{"formula": "migration of oxygen in the plane of the coincidence interface between Cu(111) and the N-terminated (111) face of TiN", "case": "matched at 4:3 surface cells, rotated by 30°, TiN strained by -2.4% and -2.4%", "xc": "r²SCAN", "remark": "this method missed its lab check; an idealized interface", "E_segr vs the solute in its ground-state site in bulk Cu (<0 = bound) [eV]": -0.40}
{"formula": "the reaction SiCl2(CH3)2* → SiCl(CH3)2* + Cl* on Ru(0001)", "xc": "r²SCAN+rVV10//rev-vdW-DF2", "remark": "not checked against measurements", "reaction energy with each species adsorbed separately [eV]": -1.82}
{"formula": "amorphous In-Ga-Zn-O (In:Ga:Zn = 1:3:2)", "case": "Ga atom (bonded to 5 O; 3.46 Å from the defect) at an O vacancy holding one H (charge -1; as H on metal; the missing O was bonded to 2 In, 1 Ga and 1 Zn; nearest metals In at 2.0 Å, In at 2.2 Å, Ga at 2.2 Å, Zn at 2.3 Å and Ga at 3.5 Å)", "xc": "r²SCAN", "remark": "such values missed their lab check; a learned potential made the glass; metals trap two of the electrons, and in HSE06 such forms are almost never as stable as charge +1", "⁷¹Ga quadrupole coupling C_Q (eQV_zz/h) [MHz]": -14.1, "electric-field-gradient (EFG) asymmetry η": 0.45}
{"formula": "AlCl3 adsorbed on fluorinated rutile TiO2(110), with 5.2 terminal F and 5.2 bridging F per nm²", "case": "coverage 0.87 per nm², intact", "xc": "rev-vdW-DF2//r²SCAN+rVV10", "remark": "not checked against measurements; the gap nearly closes, so it's sensitive to the cell and method; depends on the slab's thickness; counts from the monomer, though the vapour can be largely dimers; the surface is metastable, as it has a lower form", "adsorbate binding energy Eb (more negative = stronger binding) [eV]": -0.90}